Calculated properties

Calculations on MgGeO₃ (#8) with DFT-PBEsol (remark: doubtful) yield a hole mass (harmonic mean over directions) of 3.898 m_e.

Calculations on the (100) surface of Sc2Zn2Sn (P4/mbm) (13.6 Å film) with r²SCAN+SOC yield a work function of 3.54 eV.